First-principles data

## BaLiAgGa intermetallic (space group P21/m), m/n superlattice, m = 2, n = 2
DFT-PBEsol results
volume per atom: 25.7 Å³ per atom

## W2CoIr intermetallic (space group Pmma), m/n superlattice, m = 2, n = 2
DFT-PBEsol results
volume per atom: 13.8 Å³ per atom